Simulation summary

ZrO2:Y (Pca2₁, Y on 12.5% of cation sites, 3.12% of O sites vacant for charge balance), dopants filling adjacent (010) cation planes in turn, Zr28Y4O62 cell at its equilibrium lattice parameters
functional: PBEsol
remark: the polar phase is strongly distorted
average low-frequency dielectric constant at constant strain: 29.2
direction-averaged optical permittivity: 5.31
εa at fixed strain (static, long axis): 23.6
κ along b (static, fixed strain): 29.2
static dielectric tensor component ε33 at fixed strain, with 3 along the polar axis c: 34.7

monoclinic InGaZnO4 in P2/m, pair made of a Zn antisite on the Ga site and a substitutional N impurity at the O site (Zn_Ga–N_O), Ga and Zn ordered in rows, charge +3, spin 1/2, on the O site with 1 Ga and 3 In at a mean 2.15 Å, about C1 symmetry, nucleus: Zn with 4 O at 1.88 to 2.07 Å, part of the defect, 2.74 Å from the atom with the most spin
functional: r2SCAN on HSE06 geometries
remark: the isotropic part lacks core polarization
⁶⁷Zn Fermi contact parameter a: 3.62 MHz
axial component (A∥ − A_iso)/2 of the ⁶⁷Zn hyperfine tensor: 0.64 MHz

tetragonal P42/nmc HfO2 with Tb substituting 12.5% of the cation sites and charge-compensating vacancies on 3.12% of the O sites, zero pressure, one Hf28Tb4O62 SQS
functional: HSE06
remark: not checked against measurements; the tetragonal cell is distorted, and is tetragonal only on average; the cell is held, and may deform if free
direction-averaged optical permittivity: 4.35

wurtzite Al0.67Sc0.33N with Gd on 12.5% of the cation sites, stress-free, one quasi-random Al26Sc16Gd6N48 cell
functional: LDA
remark: the same calculation in r2SCAN+rVV10 missed its lab check
thickness-extensional coupling factor squared, k_t²: 25.8 %

oxygen vacancy in amorphous Ga–Zn–O (Ga:Zn = 1:2), simulation cell of 156 atoms, sample ID 1, Fermi level at the conduction band bottom, energies vs. ½O2
functional: HSE06 (relaxed in HSE06)
remark: a learned potential made the glass; not checked against measurements
ΔEf(min) + ΔEm(long-range) for charge state +2: 4.52 eV

hexagonal GaAs in P6_3mc, I3 (T2) fault on the (0001) plane, with a periodicity of 53 Å
functional: r2SCAN
remark: not checked against measurements; a shift away from the gap comes only from the repetition
theoretical bandgap narrowing: 0.001 eV
ΔEv relative to the perfect crystal: -0.008 eV
conduction-band-edge shift with respect to the defect-free crystal, ΔE_CBM: -0.009 eV

third intermediate in the aqueous cleavage of the Si-O bond of SiF3-OSiH3 (a cluster model of SiO2) by HO2⁻ (keeping its O-O bond), 3 further explicit waters, etchant at 1 mol/L, associative path; at this point: adduct
functional: ωB97M-V/SMD//B3LYP-D4
Wiberg bond order (WBO) of the silicon–oxygen bond to the leaving group: 0.59
net atomic charge of the silicon centre from intrinsic atomic orbitals: 1.95 e
net atomic charge of the leaving O from IAO population analysis: -1.00 e

MoO2Cl2 on Si(100)(2×1) with a single OH and a single H on each dimer, the OH groups aligned on one side of the row, coverage 0.85 per nm², reacted: 1 of its O on 1 Si, its Mo on 1 Si, inserted into a surface bond, and in the surface 1 Si-Si bond opened
functional: rev-vdW-DF2//r2SCAN+rVV10
remark: not checked against measurements; other products may be lower
adsorption energy of the reacted state relative to the gas-phase molecule (negative if exothermic): -1.21 eV

paratellurite (TeO2), Cu interstitial (Cu_i)
functional: DD-RSH-CAM
remark: a lower state may be missing; less sure for a partly filled d or f shell; the host's gap may be too wide; this method missed its lab check
(+1/+2) thermodynamic transition level above the valence band edge: 2.77 eV
(+1/+2) thermodynamic transition level below the conduction band edge: 2.16 eV
(-1/+1) thermodynamic transition level above the valence band edge: 3.33 eV
(-1/+1) thermodynamic transition level below the conduction band edge: 1.60 eV

interstitial hydrogen in amorphous indium gallium zinc oxide (In:Ga:Zn = 2:3:1), q = -1, hydroxyl, r(O–Ga) = 1.83 Å, r(O–In) = 2.15 Å, r(H···O) = 1.41 Å for the next-nearest O
functional: r2SCAN
remark: a learned potential made the glass; this method's wavenumbers just missed their lab check
O-H stretching frequency in the harmonic approximation: 2249 cm-1
O–H distance: 1.043 Å
net Bader charge of H: 0.65 e

isolated Ni atom on defective free-standing ML 1T-HfS2 (one V_S, upper S sublayer), at the saddle point for penetration through the sheet
functional: r2SCAN+rVV10
h above the central plane of the sheet: 0.37 Å
q_Bader(Ni): -0.52 e
Hirshfeld magnetic moment of Ni: 0.00 μ_B
total magnetisation: 0 μ_B
distance of closest approach between Ni and Hf atoms: 2.39 Å
energy cost of deforming the sheet: 0.42 eV

wz-AlN with a cation-site Er concentration of 4.17%, zero stress, one Al46Er2N48 special quasirandom structure (SQS), single-domain
functional: r2SCAN
remark: the same calculation in r2SCAN+rVV10 missed its lab check
piezoelectric strain constant d33: 5.7 pm/V
piezoelectric strain constant d31: -2.4 pm/V
piezoelectric strain constant d15: -2.8 pm/V
substrate-clamped piezoelectric response d33,f along c: 4.28 pm/V